Q: What does DFT-r2SCAN give for monoclinic Nb3Rh8Pd5 (C2/m, no. 12)?
A: The shear modulus is 105 GPa and the Young's modulus is 275 GPa.

Q: What does r2SCAN+rVV10 give for cubic Ba4Au3Ge20 (Pm-3n, no. 223)?
A: The net moment is 0.00 μB/atom.

Q: What does DFT-HSE06 give for rhombohedral MgIn10Se10S6 (R-3m, no. 166)?
A: The calculated band gap is 0.97 eV.

Q: What does r2SCAN+rVV10 give for the (210) surface plane of tetragonal LiBiTeO6 (P42nm, no. 102) (remark: from the mean of two faces 0.4 eV apart)?
A: The semilocal ionisation energy is 7.04 eV and the semilocal electron affinity is 6.37 eV.

Q: What does DD-r2SCANH with spin-orbit coupling give for V2TeO7 (P212121)?
A: The excess of the least direct gap over the band gap by DD-r2SCANH is 0.00 eV.

Q: What does r2SCAN+rVV10 give for monoclinic Mg8Hg6AlRuTe16 (Cm, no. 8)?
A: The net moment is 0.00 μB/atom.

Q: What does DD-RSH-CAM with spin-orbit coupling give for triclinic LiBTeO5 (P-1, no. 2)?
A: The calculated band gap is 6.11 eV.

Q: What does DFT-r2SCAN give for tetragonal praseodymium oxyiodide (P4/nmm, no. 129)?
A: The bulk modulus is 24 GPa.